DFT results

Task: estimate the PBE0@PBE result for Ca2ZrSnO6 (Pm, #6).
Answer: calculated Eg 5.07 eV

Q: What does DFT-r2SCAN give for Zr4FeAl2O (P-3m1)?
A: The average volume per atom is 17.3 A^3/atom.

Task: estimate the DD-r2SCANH result for EuI2 (Pnma).
Answer: highest spin moment of any atom 6.665 μ_B

Task: estimate the DFT-PBEsol result for Ce2Ir3PdSi4 (P-4m2) (at 2.5 GPa).
Answer: cell parameter a 4.114 angstrom, cell length c 9.814 angstrom, ρ 10.75 g/cm³, average nearest-neighbor distance 2.536 angstrom, shortest Si–neighbor distance in the first coordination shell 2.360 angstrom and longest Si bond length in the first coordination shell 2.438 angstrom

Task: estimate the DFT-PBEsol result for LuAgMo2O8 (P-3m1, #164) (under 10 GPa pressure).
Answer: average volume per atom 14.2 A^3/atom

Q: What does SevenNet-0 (machine-learned potential) give for Pd8Si2Bi (C2/m, #12) (remark: doubtful: it relaxed to a cell whose proportions differ from the given one's by over 8%)?
A: The ΔEf is -0.51 eV atom⁻¹.

Task: estimate the rev-vdW-DF2 result for ordered Mo0.75W0.25Te2 (Imm2, #44) (remark: without LO-TO splitting).
Answer: top zone-centre optical mode 278 1/cm

Q: What does GW (G0W0 from r2SCAN) give for Rb6H4ClF (C2/m) (on the lattice of K6H4ClF)?
A: The calculated Eg is 5.93 eV.

Q: What does DFT (LDA) give for Cs4Mg2Cd2Sb3As (Fmm2, #42)?
A: The calculated Eg is 0.18 eV.

Q: What does SevenNet-l3i5+D3(BJ) (machine-learned potential) give for In4GaSb5 (I-4)?
A: The average volume per atom is 33.7 A^3/atom.

Q: What does DFT-r2SCAN give for Mo4CoRh (F-43m, #216) (in the unit cell of Cr4CoRh)?
A: The density of states within about 0.2 eV of the Fermi energy is 0.604 states/eV per atom, the Hill-averaged shear modulus GH is 178.7 GPa, the modulus of elasticity (Hill average) is 490.3 GPa, the elastic stiffness constant C11 is 868.8 GPa, the elastic stiffness constant C12 is 525.6 GPa and the elastic stiffness constant C44 is 183.5 GPa.

Q: What does r2SCAN+D3(BJ) give for N (Immm, #71) (under 6 GPa pressure)?
A: The conduction-band effective mass is 1.27 mₑ.

Task: estimate the DFT-PBEsol result for Sc2CuAgTe4 (Ima2).
Answer: average volume per atom 24.7 A^3/atom

Task: estimate the PBEsol+DMFT result for Ti2Cr6C4AsP3 (Cm, #8).
Answer: calculated Eg 0.00 eV

Task: estimate the DFT-HSE06 result for CrRhPtPd (P4mm).
Answer: total magnetic moment per atom 0.00 μ_B/atom

Q: What does EAM (force field) give for Ag7Al3 (C2/m, #12)?
A: The lowest q = 0 optical phonon frequency ν_opt (minus sign if imaginary) is 56.23 1/cm.